Calculated properties

With PET-OMAD-S (machine-learned potential), we obtain for tetragonal Hg2Y3 (P4/mmm) (P = 6 GPa) a volume of 24 Å³ per atom.